1. bare Mo(110), reaction MoCp2H2 → MoH(C5H5)2* + H* (MoCp2H2 = bis(cyclopentadienyl)dihydridomolybdenum) at a full inhibitor layer of (dimethylamino)trimethylsilane (bound by SiMe3(NMe2) → SiC5H14N* + ½ H2; 2.0 per nm²), 1.54 nm² cell: r2SCAN+rVV10 (remark: the inhibitors move aside, over an unknown barrier) qB(reacting H, TS) from Bader charge analysis -0.44 e